monoclinic HfO$_{2}$(-111) hydroxylated to 2.3 bridged and 2.3 terminal OH groups/nm², C atom (bonded to H and 2 N; C-N 1.33 to 1.34 Å) of intact adsorbed 1,2,4-triazole, 0.76 nm⁻² coverage by HSE06 ΔSCF on r2SCAN+rVV10 geometries (remark: its lab check passed, but had no case like this) => core-level C 1s binding energy (from the vacuum level of the adsorbate-free surface, calibrated to one measured line) 291.77 eV
Si$_{0.5}$Ge$_{0.5}$(100)-(2×1):H with one H per dimer atom, C atom (in C2H5; bonded to 2 H and C, and to Si of the surface) of reacted C2H4 (turned into C2H5 (with H from the slab, on Si)), 0.82 nm⁻² coverage by r2SCAN ΔSCF on r2SCAN+rVV10 geometries (remark: one random arrangement of the alloy; other products may be lower) => core-level C 1s binding energy (from the vacuum level of the adsorbate-free surface, calibrated to one measured line) 288.77 eV
clean α-Al$_{2}$O$_{3}$(0001), C atom (in C2F3O2; bonded to 3 F and C) of reacted CF3COOH (split into C2F3O2 (on Al) and H (on O)), 0.73 nm⁻² coverage by PBEsol ΔSCF on r2SCAN+rVV10 geometries (remark: its lab check passed, but had no case like this; other products may be lower; less sure, as electrons probably drifted into a level that the hole pulls down) => core-level C 1s binding energy (from the vacuum level of the adsorbate-free surface, calibrated to one measured line) 297.76 eV
α-cristobalite SiO$_{2}$ (101) with silanol number α$_{OH}$ = 4.9 nm⁻² (single silanols), C atom (in C6H18N3Si; bonded to 3 H and N; one of 6 alike) of the adsorbed product of the step O-H* + SiH(NMe2)3 → O-Si(NMe2)3* + H2, 0.61 nm⁻² coverage by PBEsol ΔSCF on r2SCAN+rVV10 geometries (remark: its lab check passed, but had no case like this; the product may have lower forms) => core-level C 1s binding energy (from the vacuum level of the adsorbate-free surface, calibrated to one measured line) 291.12 eV
Ru(0001) fully covered with fcc-site H, C atom (in C2H2F3O2; bonded to H, 2 O and C) of reacted CF3COOH (turned into C2H2F3O2 (with H from the slab, on Ru)), 0.99 nm⁻² coverage by r2SCAN ΔSCF on r2SCAN+rVV10 geometries (remark: its lab check passed, but had no case like this; other products may be lower) => core-level C 1s binding energy (from the Fermi level, calibrated to one measured line) 288.00 eV
clean (111) surface of copper, C atom (bonded to O and 2 C; one of 2 alike) of intact adsorbed acetylacetone (enol), 1.14 nm⁻² coverage by RPBE ΔSCF on r2SCAN+rVV10 geometries (remark: its lab check passed, but had no case like this) => core-level C 1s binding energy (from the Fermi level, calibrated to one measured line) 285.69 eV
β-Si$_{3}$N$_{4}$(0001) termination carrying 6.0 NH$_{2}$ + 6.0 NH per nm², C atom (in C12H27HfO3; bonded to O and 3 C; one of 3 alike) of the adsorbed product of the step N-H* + Hf(OtBu)4 → N-Hf(OtBu)3* + tBuOH, 0.67 nm⁻² coverage by r2SCAN ΔSCF on r2SCAN+rVV10 geometries (remark: its lab check passed, but had no case like this; the product may have lower forms) => core-level C 1s binding energy (from the vacuum level of the adsorbate-free surface, calibrated to one measured line) 290.69 eV
Si(111), with one H on each top Si atom, C atom (in C5H9O2; bonded to H and 2 C) of reacted acetylacetone (enol) (turned into C5H9O2 (with H from the slab, on Si)), coverage 0.87 per nm² by PBEsol ΔSCF on r2SCAN+rVV10 geometries (remark: other products may be lower) => core-level C 1s binding energy (from the vacuum level of the adsorbate-free surface, calibrated to one measured line) 288.60 eV